Ba2BiInO6 (Fm-3m), (100) surface, ending in BiInO4 over Ba2O2; r2SCAN; work function Φ: 5.63 eV
TlDySe₂ (R-3m, #166), Tlᵢ defect; r²SCAN+rVV10 with HSE06 band edges; unpaired-electron count n_unp at a net charge of +1: 0.00; unpaired-electron count n_unp at a net charge of 0: 1; unpaired-electron count n_unp at a net charge of -1: 0.00
MnTe2S6 (C2/m), (10-1) surface, ending in half a plane of S over half a plane of Te, half a plane of S, half a plane of Mn, half a plane of S, half a plane of Te, half a plane of S and S; r²SCAN+rVV10; local moment on the manganese atoms nearest the surface: 2.89 μ_B
LuMoO4 (C2/c), (11-1) surface, ending in half a plane of O over Mo, from the bulk band edges; HSE06; electron affinity χ: 5.61 eV
Ti₅N₂ (C2/c, #15), (001) surface, Ti termination above Ti and N; r2SCAN; isotropic part of the surface stress tensor (positive for tension): 0.6 N/m
BaLaAuTeSe₂ (Cmcm, #63), V(Te) defect, growth conditions most conducive to defect formation; r²SCAN+rVV10 with HSE06 band edges (remark: further charges may be stable); defect formation energy E^f for a mid-gap Fermi level: 1.77 eV
CdGaAsS (R3m), interstitial H, in the growth that favours it most; r²SCAN with HSE06 band edges; formation energy at the VBM for charge state +1: 0.79 eV; formation energy at the VBM for charge state -1: 3.34 eV
Ge₂ON₂ (Cmc2₁, #36), V(N) defect; r²SCAN with HSE06 band edges (remark: further charges may be stable); (+3/+1) defect level above the top of the valence band: 0.42 eV; (+3/+1) defect level below the bottom of the conduction band: 4.01 eV; (+1/0) defect level above the top of the valence band: 2.56 eV; donor ionization energy (+1/0): 1.87 eV; acceptor ionization energy (0/-1): 2.79 eV; (0/-1) defect level below the bottom of the conduction band: 1.64 eV